r2SCAN-D4/SMD//B3LYP-D4 run on the aqueous cleavage of the Si-O bond of Si(OH)2F-OSi(OH)3 (a cluster model of SiO2) by H2F3⁻, 3 further explicit waters, etchant at 1 mol/L, associative path (remark: this method missed its lab check) finished: Gibbs free energy change from the separated reactants to the product complex at 25 °C = -21.0 kJ/mol
CCSD(T)//PBE0-D3(BJ) run on gas-phase reaction Hf(NMe2)(OMe)3 → Hf(OMe)3 + NMe2 (remark: not checked against measurements) finished: bond-breaking enthalpy at 298 K = 378.0 kJ/mol
DLPNO-CCSD(T)/CBS//B3LYP-D4 plus ωB97M-V/SMD solvation run on the aqueous reaction H2O + [Ga(OH)3(NH2)]⁻ → NH3 + [Ga(OH)4]⁻, undissociated molecules at 1 mol/L in pure water, no explicit solvent (remark: checked against only a few measurements) finished: reaction free energy at 25 °C = -48.1 kJ/mol
ωB97M-V//ωB97X-D3(BJ) run on gas-phase elimination of an atomic fluorine anion from CF3CHF⁻ to leave C2HF3, parent molecule: 1,2,2,2-tetrafluoroethyl radical (remark: not checked against measurements) finished: 0 K dissociation energy = 1.07 eV
hybrid DFT (HSE06) run on h-BN, vacancy–H complex (V_N–H_i), at the experimental lattice constants, +1 charge state, spin-1/2, near-Cs symmetry (remark: this charge is never the stable one) finished: sum of B atomic spin populations = 0.74 electrons, sum of H atomic spin populations = 0.13 electrons, sum of N atomic spin populations = 0.13 electrons
DFT-PBEsol run on rutile TiO2 with 2 Ga_Ti and 1 V_O per 8-f.u. cell, most stable configuration found, (101)-oriented film pseudomorphic on SnO2, P1 symmetry, axes of the ideal rutile cell (remark: the same calculation in PBEsol on the r2SCAN+rVV10 structure missed its lab check; for one orientation of the dopants) finished: ion-clamped dielectric constant in the a direction = 5.43, ion-clamped dielectric constant along b = 5.61, high-frequency dielectric constant along c = 6.61
hybrid DFT (HSE06) run on tetragonal GeO2, Ti dopant on a Ge site (Ti_Ge) (remark: this method missed its lab check) finished: highest thermodynamically stable charge state = 0.00 e, lowest stable charge state = -1 e
DFT (r2SCAN) run on hydrogen-occupied oxygen vacancy (one H) in a-In-Ga-Zn-O, metal atomic ratio In:Ga:Zn = 3:2:1 (remark: a learned potential made the glass; not checked against measurements; in r2SCAN it would probably ionise first at some sites) finished: site-to-site spread (SD) of the lowest single-jump barrier, metal-site H to OH, q = +1 = 0.46 eV, σ(E_a,min) over sites for a single metal-to-metal H hop, q = +1 = 0.62 eV